{"compound": "Co", "space_group": "Fm-3m", "system": "A step (close-packed, with a square microfacet) on the (111) surface, unreconstructed, one layer high, from the vicinal (335) surface with terraces 7.8 Å wide", "method": "DFT (PBEsol)", "remark": "such dipoles came out smaller than the few measured ones", "electric dipole moment of one repeat length of step (positive for work function change ΔΦ < 0) [D]": 0.223}